Calculations on the coincidence interface of tetragonal MoSi2(110) with Ti-terminated TiN(111) (matched at 4:9 surface cells, rotated by 0.1°, TiN strained by 0.9% and 0.6%) with RPBE (remark: the same calculation in r2SCAN missed its lab check; an idealized interface) yield an interfacial work of adhesion of 3.77 J m-2. Calculations on O on Ge's site in diamond-cubic Ge [Fd-3m] (charge -1, 1 unpaired electron, O relaxed off the site, like an interstitial beside a vacancy) with DFT-r2SCAN yield a distance r(O–Ge) to the 2 nearest Ge atoms adjacent to O or to its site before relaxation of 1.84 Å and an interatomic distance between O and the 3rd through 4th nearest of the germanium atoms neighboring it or its unrelaxed position of 2.95 Å. Calculations on dissociative ionization of gas-phase SnFBr$_2$ by electron impact to give SnBr$_2$⁺ + F + 2e⁻ with PBE0-D3(BJ)//ωB97X-D3(BJ) (remark: not checked against measurements) yield a thermochemical reaction threshold ΔE(0 K) of 12.33 eV. Calculations on the CH$_2$C + O → CHC + OH reaction with all species adsorbed on Ru(0001) with optB88-vdW//rev-vdW-DF2 (remark: not checked against measurements) yield a reaction energy with each species adsorbed separately of 0.73 eV. With harmonic transition-state theory on rev-vdW-DF2, we obtain for the NH(a) → H(a) + N(a) dissociation step on the Al/Ni-terminated NiAl(110) facet (remark: this method missed its lab check on barriers) a log10 k$_{fwd}$ (s⁻¹) at 200 °C of -3.5, a log10 k$_{fwd}$ (s⁻¹) at 300 °C of -0.5, a log10 k$_{fwd}$ (s⁻¹) at 400 °C of 1.6 and a log10(k$_{rev}$/s⁻¹) at 300 °C, per site at unit coverages of 1.9. With transition-state theory on r2SCAN+rVV10 (no better than guessing on published processes), we obtain for the initial uptake of bis(ethylcyclopentadienyl)ruthenium after the inhibitor butanal (100 Pa; a full layer wherever it stays) on clean Ru(0001) vs. SiOCH modelled as methylated a-SiO$_2$ with 2.8 Si-CH$_3$/nm² and 1.4 OH/nm² (gas-phase precursor at a pressure of 10 Pa) (remark: this method missed its lab check on sticking probabilities; first steps on ideal surfaces, not a film's selectivity; one patch of a glass that a learned potential made; the limits are for a further step that takes 1 s or no time; the slab may have a lower form; this approach missed its lab check on selectivity; uptake on Ru(0001) is rough; uptake on SiOCH may be too high) a lower bound on the base-10 logarithm of the uptake rate on Ru(0001) relative to SiOCH at 150 °C of 6.4 and an upper bound of log_10(r_Ru(0001)/r_SiOCH), r = uptake rate, at 150 °C of 10.4. With optB88-vdW//rev-vdW-DF2, we obtain for Al(CH$_3$)Br adspecies on the Al termination of Al$_3$Ti(110) (remark: the same calculation in rev-vdW-DF2 missed its lab check) a formation energy relative to Al(s), HBr(g), CH$_4$(g) and H$_2$(g) of -1.86 eV. Calculations on the gas-phase dissociative electron attachment e⁻ + WO2Br2 → WOBr2⁻ + O with ωB97M-V//ωB97X-D3(BJ) (remark: not checked against measurements) yield a thermochemical reaction threshold ΔE(0 K) of 4.74 eV. Calculations on gaseous As(OMe)3 (name: trimethoxyarsine) with ωB97M-V without VV10//ωB97X-D3(BJ) (remark: not checked against measurements) yield an isotropic static electronic polarizability of 12.1 Å3. With DFT-HSE06, we obtain for monoclinic (P21/c) Hf0.5Zr0.5O2 with Ge on 18.8% of the cation sites (stress-free, one quasi-random Hf13Zr13Ge6O64 cell) (remark: not checked against measurements; the monoclinic phase is strongly distorted) a one third of the trace of the optical dielectric tensor of 4.30. With DFT-r2SCAN, we obtain for Al [Fm$\bar{3}$m] (pulled along [111] under a steady isostatic pressure of 8 GPa, otherwise free to deform, stress and strain zeroed after pressurization) a relative change in volume ΔV/V$_0$ under 1% tensile strain of 0.5 %, a relative change in volume ΔV/V$_0$ under 2.5% tensile strain of 1.2 %, a relative change in volume ΔV/V$_0$ under 5% tensile strain of 2.6 %, a relative change in volume ΔV/V$_0$ under 7.5% tensile strain of 4.1 %, a relative change in volume ΔV/V$_0$ under 10% tensile strain of 5.8 % and a relative change in volume ΔV/V$_0$ under 12.5% tensile strain of 7.4 %. Calculations on an O atom (bonded to 1 In and 2 Ga; 3.13 Å from the defect) at an O vacancy (charge 0; the missing O was bonded to 3 In and 1 Ga; nearest metals In at 1.5 Å, Ga at 1.8 Å, In at 2.6 Å, In at 2.7 Å and Ga at 3.2 Å) in low-density a-InGaZnO$_4$ model with ρ = 5.53 g·cm⁻³ with HSE06 on r2SCAN geometries (remark: such values missed their lab check; a learned potential made the glass; includes a lasting rearrangement of the glass) yield a ¹⁷O C_Q of 4.45 MHz. Calculations on a Mg atom (bonded to 6 C, and to 2 O of the surface) of intact adsorbed MgCp2 on a-HfO$_2$ (6.7 OH/nm²) (coverage = 0.84/nm2) with r2SCAN on r2SCAN+rVV10 geometries (remark: one small patch, and a learned potential made the glass; partly dissociated, with a bond stretched by over 18%) yield a ground-state q$_{Bader}$(Mg) of 1.68 e, a Q$_{Bader}$ of Mg (final state, incl. core-hole charge) of 2.16 e and a core-hole-induced increase in the adsorbate's Bader electron count (overestimates CT) of 0.16. With RPBE, we obtain for InP [F$\bar{4}$3m] (under uniaxial strain perpendicular to (111), in-plane lattice parameters fixed) a true stress at 1.2% elongation of 1.25 GPa, a true stress at 3% elongation of 3.02 GPa, a true stress at 6% elongation of 5.56 GPa, a true stress at 9% elongation of 7.53 GPa, a true stress at 12% elongation of 8.75 GPa and a true stress at 14.2% elongation of 9.02 GPa. With DFT-r2SCAN, we obtain for a Si dangling bond (backed by two N and one O) near the interface of Si2N2O on Si(001) (3.4 Å into the amorphous Si2N2O from interface 2, total charge 0, reaction: Si-H + H′2 → Si-H′ + HH′) (remark: one path at one site in one model; not checked against measurements) an energy of the initial state with respect to a lone neutral passivated site and a free H$_2$ molecule of 0.31 eV, a transition-state energy relative to the isolated neutral passivated site and gas-phase H$_2$ of 2.64 eV and an energy of the final state with respect to the neutral passivated site alone and a free H$_2$ molecule of 0.31 eV. Calculations on Ga on Se's site in free-standing monolayer 2H-WSe2 with DFT-HSE06 (remark: such sites, shapes and spins missed their lab check) yield a separation between the Ga atom and its closest neighbour, W, for q = -1 of 2.49 Å, a Ga Bader charge, charge state -1 of 0.24 e, a net spin magnetic moment (q = -2) of 1 Bohr magnetons, a separation between the Ga atom and its closest neighbour, W, for q = -2 of 2.61 Å and a Ga Bader charge, charge state -2 of 0.10 e.